- cubic Sc₃Pb [Pm-3m, cubic]: HSE06 DOS within ~0.2 eV of E_F 1.794 states/eV per atom, average band velocity magnitude at E_F 2.408 10⁵ m/s
- TiGe [P213], on the lattice of CrGe: GGA-PBEsol DOS within ~0.2 eV of E_F 0.760 states/eV per atom
- tetragonal SrCu₂GeSi [I4mm, tetragonal]: GGA-PBEsol DOS within ~0.2 eV of E_F 0.315 states/eV per atom, G_VRH 52.89 GPa, E_Hill 132.4 GPa, elastic stiffness coefficient c11 173.3 GPa, elastic stiffness coefficient c12 30.04 GPa, elastic stiffness coefficient c13 59.98 GPa
- orthorhombic WMoIrCo [Pmmm, orthorhombic], +1.2% biaxial strain in the (001) plane: HISS DOS within ~0.2 eV of E_F 0.342 states/eV per atom, average band velocity magnitude at E_F 8.381 10⁵ m/s, E_strain 7.610 meV/atom, mean biaxial stress (tension positive) 7.541 GPa